Simulation summary

- low quartz (silica), As_Si-C_Si associate, charge +1, atom: C with 3 O at 1.28 to 1.29 Å, part of the defect: PBEsol ΔSCF on r2SCAN geometries (remark: such values missed their lab check; less sure, as charge may have moved towards the hole) core-level C 1s binding-energy shift (relative to C on Si's site at charge 0) 0.73 eV
- amorphous In-Zn oxide (In:Zn = 5:1), O atom (bonded to 4 In at 2.08 to 2.50 Å), defect-free, quenched sample 1: r2SCAN (remark: such values missed their lab check; a learned potential made the glass) quadrupole coupling C_Q of ¹⁷O 2.87 MHz, field-gradient asymmetry η 0.78
- gas-phase reaction Cu(acac)2 → Cu(acac)(CH3) + CH3C(O)CHCO, acac: acetylacetonate: ωB97M-V//PBE0-D3(BJ) in PySCF (remark: this method missed its lab check on main-group barriers; the saddle lies below the separated products; a bond opens before this saddle, over an unknown barrier) activation enthalpy at 298 K (one step) 232.4 kJ/mol
- hydroxylated wurtzite ZnO(0001), with 5.6 bridging OH per nm², after adsorbing 7.4 HCl per nm², removal of one surface atom as H2O(g), 1.08 nm² cell: RPBE//r2SCAN+rVV10 (remark: not checked against measurements; a rebuilt layer, which a real surface needn't reach; an upper bound; the polar slab has an unscreened field) removal energy (at the easiest site found, with any ligands taken from the surface) 0.37 eV
- the aqueous cleavage of the Ge-Ge bond of Ge(GeH3)(OH)2-GeH3 (a cluster model of germanium) by HCl, 3 further explicit waters, etchant at 1 mol/L, its parts already together, direct path with no adduct: ωB97M-V/SMD//B3LYP-D4 (remark: this method missed its lab check; in ωB97M-V/SMD it lies below a neighboring minimum, so is no barrier from that side) Gibbs energy of the second transition state relative to the separated reactants (2 H transfers, 25 °C) 116.8 kJ/mol
- (2×2)-O_fcc/Ir(111) at θ_O = 0.25, F atom (in a molecule with no bond to the surface; bonded to Cl; F-Cl 1.66 Å) of intact adsorbed ClF3, surface coverage 0.98 nm⁻²: r2SCAN+rVV10 (remark: partly dissociated, with a bond stretched by over 18%; at best metastable, as a reacted form is lower) height above the adsorbate-free surface's top heavy atom 2.7 Å
- the reaction Ru(PF3)* → Ru* + PF3* on Ru(0001) precovered with 9.8 O per nm², 1.02 nm² cell: RPBE//rev-vdW-DF2 (remark: the layer rearranges into a higher form than its reference, and a lower one may exist; the barrier may be too high, as the path starts above the reactants' lowest state; the saddle has no imaginary mode on a rigid slab) reverse activation barrier from the separately adsorbed products 1.07 eV
- •Si≡Si3 defect near the HfO2/Si(001) interface, 0.7 Å into the Si from interface 2, the lower (001) face of Si against HfO2, total charge +1, reaction: Si-H + H in a bond of the channel → bare Si + H2: r2SCAN (remark: one path at one site in one model; the same calculation in HSE06 missed its lab check) forward barrier 0.92 eV, reverse barrier 0.44 eV, reaction energy (final less initial state) 0.47 eV
- gaseous Rh(hfac), name: (hexafluoroacetylacetonato)rhodium: ωB97M-V//ωB97X-D3(BJ) (remark: the singlet is spin-contaminated, so the true gap may differ much; a ground state's spin is unsure) electronic energy of the singlet relative to the triplet 0.04 eV
- Si(100)-(2×1) passivated with one Cl per dimer atom (two per dimer), etch step Cl2(g) → Cl (near the surface, with no covalent bond to it) + Cl (on a further Si), with none of the surface's bonds parted (the first reaction of Cl2 near the Si-Ge back bond of (*Ge)SiCl3; once the site has reacted with 2 Cl2; Ge in place of two of the site's Si neighbours), 1.18 nm² slab cell: transition-state theory on rev-vdW-DF2//r2SCAN+rVV10 (remark: r2SCAN+rVV10 missed its lab check on barriers; a higher saddle may lie on the way; another bond may react more easily; includes the strain of a crowded layer) log10 of the rate of crossing the barrier in s⁻¹ (from the gas at 1 Torr, per free site, 25 °C) -14.1, log10 of the rate of crossing the barrier in s⁻¹ (from the gas at 1 Torr, per free site, 250 °C) -7.0, log10 of the rate of crossing the barrier in s⁻¹ (from the gas at 1 Torr, per free site, 600 °C) -3.1, log10 of the rate constant of crossing the barrier in s⁻¹ (from the adsorbed state, 25 °C) -7.3, log10 of the rate constant of crossing the barrier in s⁻¹ (from the adsorbed state, 250 °C) 0.8
- monoclinic hafnia, Ru_Hf, net spin moment: 2 μB for charge 0, 1 μB for charge -1: DD-r2SCAN (remark: such values missed their lab check) vertical emission energy if radiative (electron capture at charge 0) 2.52 eV, vertical photoionization energy (electron release from charge -1) 4.28 eV
- Mo(110) slab with a p(2×1) array of O adatoms in threefold-coordinated hollows (½ monolayer), F atom (bonded to Hf; one of 2 alike) of intact adsorbed HfF4, surface coverage 0.89 nm⁻²: RPBE ΔSCF on r2SCAN+rVV10 geometries (remark: its lab check passed, but had no case like this) core-level F 1s binding energy (from the Fermi level, calibrated to one measured line) 684.90 eV
- isolated slab with 6 metal-atom layers built from bulk P42/nmc ZrO2 in the (110) orientation, indices based on a 3.6 × 3.6 × 5.2 Å unit cell, -3% in-plane biaxial strain, no adsorbates: r2SCAN+rVV10 (remark: not checked against measurements; it may have no barrier to the lower form; only metastable) spacing between cation layers 1 and 2 (counted from the surface, mean of both faces) 2.649 Å, spacing between cation layers 2 and 3 (counted from the surface, mean of both faces) 2.601 Å, spacing between cation layers 3 and 4 (counted from the surface, mean of both faces) 2.588 Å
- shorted PbTiO3 FeCAP (P4mm phase, (001) orientation) with SrO-terminated SrRuO3(001) on both sides, 17 cation planes thick, ending in TiO2, cubic perovskite SrRuO3 strained to fit the film, abrupt single-domain model, with Sn in place of all the outermost cations at its top interface, polarized toward the top interface, planes counted from the interface that the polarization points away from: r2SCAN+rVV10 (remark: not checked against measurements) density of states at the Fermi level in cation plane 7 3.8e-07 per eV per cation, density of states at the Fermi level in cation plane 8 5.1e-08 per eV per cation, density of states at the Fermi level in cation plane 9 5.9e-08 per eV per cation, density of states at the Fermi level in cation plane 10 2e-08 per eV per cation, density of states at the Fermi level in cation plane 11 2.6e-07 per eV per cation, density of states at the Fermi level in cation plane 12 6.9e-07 per eV per cation
- amorphous mixed oxide of indium, gallium and zinc in the atomic proportions 5:1:6, O atom (bonded to 2 In and 1 Zn; 3.73 Å from the defect) at interstitial H (charge -1; as a hydroxyl; nearest metals In at 2.5 Å, In at 2.6 Å, Zn at 2.6 Å, Zn at 2.7 Å and In at 2.9 Å): HSE06 on r2SCAN geometries (remark: such values missed their lab check; a learned potential made the glass; it may ionize in a larger cell; metals trap two of the electrons, and in HSE06 such forms are almost never as stable as charge +1; includes a lasting rearrangement of the glass) quadrupole coupling C_Q of ¹⁷O 3.61 MHz
- gas-phase dissociative electron attachment e⁻ + BEt2 → BEt + C2H5⁻: ωB97M-V//ωB97X-D3(BJ) (remark: not checked against measurements) thermochemical threshold energy at 0 K 3.25 eV